Simulation summary

Formula  Symmetry  Case  Functional  Work function [eV]
strontium calcium tin nitride SrCaSnN  No. 63  (0 1 0) facet, terminated by a half layer of Sr over N  r²SCAN  2.1
Sc-Pd-Zn compound ScPdZn  No. 63  (0 1 0) facet, terminated by a half layer of Zn over Pd  r²SCAN  4.2
stannite Cu2ZnGeTe4(1 1 2)  -  terminated by 2 Te over 2 Te and Cu2ZnGe  r²SCAN+rVV10  5.7
scandium palladium germanide ScPdGe  No. 189  (10-10) facet, terminated by ScPdGe over Pd  r²SCAN  4.1
Ir-Al compound Ir2Al9  No. 14  (1 1 1) facet, terminated by Al over Al and 2 Al  r²SCAN  4.2
Mn-Co-Al compound MnCo3Al2  No. 164  (0001) facet, terminated by Co over Al, Co and Al  r²SCAN  4.3
GdBe13  Fm-3c  (100) surface, ending in Gd over 2 Be  r²SCAN  2.5
nickel iron sulfide Ni4FeS4  No. 121  (0 0 1) facet, terminated by 1.5 Ni (out of 2 Ni) over 2 S  r²SCAN  4.5
TaW7  P4/mmm  (001) surface, ending in 2 W over 2 W and 2 W  r²SCAN  4.1
Ti-Ni compound Ti3Ni4  No. 148  (10-11) facet, terminated by a half layer of Ni over Ni and Ti  r²SCAN  3.9
TaNbC  P3m1  (0001) surface, ending in Nb over C  r²SCAN  4.6
Al7C3N3(10-11)  No. 186  terminated by Al over AlC  r²SCAN  3.9